Simulation summary

| formula | symmetry | system | method | remark | result |
|---|---|---|---|---|---|
| 4H-SiC | P63mc | interstitial O next to interstitial O, 4H polytype, charge -2, Cs symmetry | HSE06 at r2SCAN's lattice | - | O-C bond distance at the defect site 1.420 Å; ⟨d(O–Si)⟩ over 2 Si neighbours of the defect O closest to Si 1.777 Å |
| amorphous HfO₂ surface at a coverage of 6.7 F atoms per nm² | - | O atom (in C2H3O2; bonded to C, and to Hf of the surface; one of 2 alike) of reacted acetic acid (split into C2H3O2 (on Hf) and H (on O)), coverage 0.84 per nm² | r2SCAN+rVV10 | one small patch, and a learned potential made the glass; the surface is metastable, as it has a lower form; other products may be lower | internuclear distance of the oxygen-carbon bond 1.27 Å; r(O_ads–Hf_surf) 2.19 Å; height above the topmost non-hydrogen atom of the adsorbate-free surface -1.3 Å |
| α-cristobalite SiO2(101) with 4.9 single silanols per nm² | - | O atom (in C8H11O2Si; bonded to C and Si; accepting an H bond from O; one of 2 alike) of the adsorbed product of the step O-H* + SiPh(OMe)3 → O-SiPh(OMe)2* + MeOH, coverage 0.61 per nm² | r2SCAN+rVV10 | the product may have lower forms | internuclear distance of the oxygen-carbon bond 1.44 Å; internuclear distance of the oxygen-silicon bond 1.64 Å; H-bond distance as acceptor, measured to the H on the donor O 1.87 Å; height above the topmost non-hydrogen atom of the adsorbate-free surface 1.5 Å |
| gaseous tetramethoxohafnium (Hf(OMe)4) | - | O atom (bonded to C and Hf; one of 4 alike), isolated molecule | r2SCAN+rVV10 | - | internuclear distance of the oxygen-carbon bond 1.39 Å; internuclear distance of the oxygen-hafnium bond 1.92 Å |
| clean α-Al₂O₃(0001) | - | O atom (in CHO2; bonded to C; accepting an H bond from O) of reacted HCOOH (split into CHO2 (on Al) and H (on O)), coverage 0.73 per nm² | r2SCAN+rVV10 | other products may be lower | internuclear distance of the oxygen-carbon bond 1.23 Å; H-bond distance as acceptor, measured to the H on the donor O 1.53 Å; height above the topmost non-hydrogen atom of the adsorbate-free surface 2.3 Å |
| β-Si₃N₄(0001) (6.0 NH₂/nm², 6.0 NH/nm²) | - | O atom (in C6O6W; bonded to C; 5.8 Å above the adsorbate-free surface's top heavy atom) of reacted W(CO)6 (turned into C6H2NO6W (with NH2 from the slab, on Si)), coverage 0.67 per nm² | r2SCAN+rVV10 | other products may be lower | internuclear distance of the oxygen-carbon bond 1.15 Å |
| gaseous (hexafluoroacetylacetonato)(vinyltrimethylsilane)copper (Cu(hfac)(vtms)) | - | O atom (bonded to C and Cu; one of 2 alike), isolated molecule | r2SCAN+rVV10 | - | internuclear distance of the oxygen-carbon bond 1.26 Å; internuclear distance of the oxygen-copper bond 1.92 Å |
| Ir(111), with a quarter layer of O in fcc hollows (2×2) | - | O atom (in CHO; bonded to C, and to Ir of the surface) of reacted HCHO (split into CHO (on Ir and O) and H (on Ir)), coverage 0.98 per nm² | r2SCAN+rVV10 | other products may be lower | internuclear distance of the oxygen-carbon bond 1.26 Å; r(O_ads–Ir_surf) 2.08 Å; height above the topmost non-hydrogen atom of the adsorbate-free surface 0.9 Å |
| (2×2)-O_hcp/Ru(0001) at θ_O = 0.25 | - | O atom (bonded to C and Al, and to Ru of the surface) of intact adsorbed AlMe2(OiPr), coverage 0.99 per nm² | r2SCAN+rVV10 | - | internuclear distance of the oxygen-carbon bond 1.46 Å; internuclear distance of the oxygen-aluminum bond 1.86 Å; r(O_ads–Ru_surf) 2.16 Å; height above the topmost non-hydrogen atom of the adsorbate-free surface 1.0 Å |
| clean (110) surface of NiAl | - | O atom (bonded to C and Al, and to Al of the surface) of intact adsorbed AlMe2(OiPr), coverage 1.08 per nm² | r2SCAN+rVV10 | - | internuclear distance of the oxygen-carbon bond 1.46 Å; internuclear distance of the oxygen-aluminum bond 1.86 Å; r(O_ads–Al_surf) 1.84 Å; height above the topmost non-hydrogen atom of the adsorbate-free surface 2.1 Å |
| bare NiSi(010), in the setting Pnma, whose b is the shortest axis | - | O atom (in CO; bonded to C) of reacted Cr(CO)6 (split into C5CrO5 (on Ni and Si) and CO (on Ni)), coverage 0.89 per nm² | r2SCAN+rVV10 | the thin slab distorts; the surface is metastable, as it has a lower form; other products may be lower | internuclear distance of the oxygen-carbon bond 1.14 Å; height above the topmost non-hydrogen atom of the adsorbate-free surface 2.9 Å |
| gaseous pentamethoxotantalum (Ta(OMe)5) | - | O atom (bonded to C and Ta; one of 5 alike), isolated molecule | r2SCAN+rVV10 | - | internuclear distance of the oxygen-carbon bond 1.41 Å; internuclear distance of the oxygen-tantalum bond 1.92 Å |
| bare Mo(110) | - | O atom (in C5H13O2Si; bonded to C and Si) of reacted Si(nPr)(OMe)3 (split into C5H13O2Si (on Mo) and CH3O (on Mo)), coverage 0.65 per nm² | r2SCAN+rVV10 | other products may be lower | internuclear distance of the oxygen-carbon bond 1.42 Å; internuclear distance of the oxygen-silicon bond 1.65 Å; height above the topmost non-hydrogen atom of the adsorbate-free surface 3.5 Å |
| clean Si(100)-p(2×2) with buckled dimers | - | O atom (bonded to C, and to Si of the surface) of intact adsorbed acetone, coverage 0.85 per nm² | r2SCAN+rVV10 | - | internuclear distance of the oxygen-carbon bond 1.47 Å; r(O_ads–Si_surf) 1.69 Å; height above the topmost non-hydrogen atom of the adsorbate-free surface 1.3 Å |
| bare Al(111) | - | O atom (in C5MoO5; bonded to C; one of 5 alike) of the adsorbed product of the step Mo(CO)6 → Mo(CO)5* + CO*, coverage 0.91 per nm² | r2SCAN+rVV10 | the product may have lower forms | internuclear distance of the oxygen-carbon bond 1.15 Å; height above the topmost non-hydrogen atom of the adsorbate-free surface 3.2 Å |
| gaseous isocyanic acid (HNCO) | - | O atom (bonded to C), isolated molecule | r2SCAN+rVV10 | - | internuclear distance of the oxygen-carbon bond 1.16 Å |
| bare GaN(10-10) | - | O atom (in C5H7O2; bonded to C, and to Ga of the surface; one of 2 alike) of reacted acetylacetone (enol) (split into C5H7O2 (on Ga) and H (on N)), coverage 1.01 per nm² | r2SCAN+rVV10 | other products may be lower | internuclear distance of the oxygen-carbon bond 1.27 Å; r(O_ads–Ga_surf) 1.90 Å; height above the topmost non-hydrogen atom of the adsorbate-free surface 1.8 Å |